Simulation summary

LiSr₄P₃O₁₂ in I4̄2d, #122 was studied in r2SCAN meta-GGA, where its ρ equals 3.82 g/cm3 and its cohesive energy per atom equals 5.69 eV atom⁻¹.

Within r2SCAN meta-GGA, Mg₁₄ScY in Cm, #8 is found to have a cell volume per atom of 23.5 Å³ per atom.

V₅InO₈ in C2/m, #12 was studied in r2SCAN meta-GGA, where its rigidity modulus equals 26 GPa and its E-modulus equals 65 GPa.

Hf₃ScN₄Te₂ in P3̄m1, #164 was studied in DFT (PBEsol), where its formation energy per atom equals -1.53 eV atom⁻¹.

Within r2SCAN+rVV10, the (001) surface of Sr₃TeS₂ in Immm, #71 is found to have a VBM depth below vacuum of 4.24 eV.

Rh₂Ni₅Fe in I4/mmm, #139 was studied in r2SCAN meta-GGA, where its formation energy per atom equals -0.04 eV atom⁻¹.

Within r2SCAN meta-GGA, InTlNa₂S₄ in P2/m, #10 is found to have a calculated energy gap of 1.03 eV.

The (010) surface of Bi₄PtRh₃SrK in Pm, #6 was studied in r2SCAN+rVV10, where its surface energy equals 0.77 J m-2.

Within DFT (PBEsol), the (303̄1) surface of Zn₃Rh₂Ca in P6/mmm, #191 is found to have a workfunction of 3.82 eV.

Within r2SCAN meta-GGA, Pt₂Ni in P3̄m1, #164 is found to have a ρ of 17.59 g/cm3, an energy above the convex hull of competing phases of -19 meV atom⁻¹, a cohesive energy per atom of 5.47 eV atom⁻¹ and a D(EF) of 0.48 per eV per atom.

Within the study of a defect (r2SCAN, against HSE06's band edges, with one trapped carrier's self-interaction removed), the Li_Zn defect in ordered Mg₀.₇₅Zn₀.₂₅S in Pmn2₁, #31 is found to have a formation energy of the defect with the Fermi level at mid-gap, under growth conditions that favour it of 0.05 eV.

The (001) surface of ThNdCN in P4/nmm, #129 was studied in r2SCAN meta-GGA, where its workfunction equals 1.93 eV.

Within r2SCAN+rVV10, the (101) surface of Sn₁₀In₁₂Y₂PTe₂₃ in Imm2, #44 is found to have a surface energy of 0.43 J m-2.

Within r2SCAN meta-GGA, Nb₄KSi₈N₁₆ in P6̄m2, #187 is found to have a rigidity modulus of 51 GPa and an E-modulus of 129 GPa.

MoAc₆O₁₂ in R3̄, #148 was studied in r2SCAN meta-GGA, where its ρ equals 8.20 g/cm3, its energy above the convex hull of competing phases equals 31 meV atom⁻¹ and its cohesive energy per atom equals 6.57 eV atom⁻¹.

titanium dioxide (TiO₂) in Pbcn, #60 was studied in HSE06 hybrid DFT, where its net magnetization equals 0.00 μ_B/atom.

Within r2SCAN+U, FeNdBaO₄ in Pnma, #62 is found to have a cell volume per atom of 14.5 Å³ per atom.

Nb6PtCd in Pm-3 was studied in r2SCAN meta-GGA, where its ρ equals 10.08 g/cm3, its energy above the convex hull of competing phases equals 91 meV atom⁻¹, its cohesive energy per atom equals 5.83 eV atom⁻¹ and its D(EF) equals 1.26 per eV per atom.

Within HSE06 hybrid DFT, half-Heusler TiPtSn in F-43m is found to have a calculated energy gap of 1.31 eV.

(NO2)8Ag(PF6)7F6 in Cmmm was studied in HSE06+D3, where its formation energy per atom equals -1.72 eV atom⁻¹.

Within r2SCAN+rVV10, InAlSb2 in P-4m2 is found to have a rigidity modulus of 27 GPa and an E-modulus of 68 GPa.

CaSrSi in P4/nmm, #129 was studied in the study of doping limits (r2SCAN+rVV10, against HSE06's band edges), where its n-type doping limit below the CBM equals -0.71 eV.

The (10-1) surface of Sr8CrSn7O24 in P-1 was studied in r2SCAN meta-GGA, where its surface energy equals 1.38 J m-2.

PtPbCl₄ in Cmc2₁, #36 was studied in HSE06 hybrid DFT, where its formation energy per atom equals -0.88 eV atom⁻¹.

Within r2SCAN meta-GGA, the (130) surface of ZrCa₆O₈ in Cmc2₁, #36 (remark: on (130), C next to Zr, H to O and Zr) is found to have a r2SCAN CH₄* dissociation barrier of 0.79 eV, a kinetic barrier to dissociative adsorption of CH₄ gas with the r2SCAN meta-GGA of 0.60 eV and a transition-state (TS) energy for CH₄ splitting at the r2SCAN level of 0.60 eV.

Within r2SCAN meta-GGA, ZnSF₂ in R3, #146 is found to have a net magnetization of 0.00 μ_B/atom.

VO₁₀N₃ in P2₁/c, #14 was studied in G0W0 with the Bethe-Salpeter equation (from r2SCAN), where its calculated optical gap E_opt from G_0W_0 plus the Bethe-Salpeter equation equals 3.58 eV, its energy of the lowest-lying direct excitonic state at the G₀W₀+BSE level equals 3.61 eV and its calculated exciton binding energy included in the optical gap equals 2.70 eV.

Within r2SCAN meta-GGA, the (011) surface of SnPd₄Sb₃ in Imm2, #44 is found to have a surface energy of 0.89 J m-2.

The (101̄2) surface of YPbIO₆ in P3̄1c, #163 was studied in band alignment in G0W0 (on r2SCAN's bands) (remark: about 0.5 eV less on a face of like energy; a learned potential puts a cut that couldn't be used 0.33 J/m² lower; the crystal distorts in a learned potential), where its E_vac − E_VBM (G0W0, lowest-energy surface) equals 7.71 eV and its electron affinity from one-shot GW equals 3.86 eV.

Within r2SCAN+U+rVV10, TlCu(SO4)(OH) in P21/m is found to have a formation energy per atom of -1.29 eV atom⁻¹.

Within r2SCAN meta-GGA, SnLaCaSbO₇ in Imma, #74 is found to have a formation energy per atom of -2.61 eV atom⁻¹.

HfLuBa₂HO₅ in Pmc2₁, #26 was studied in r2SCAN meta-GGA, where its ion-clamped dielectric constant (r²SCAN) equals 4.20.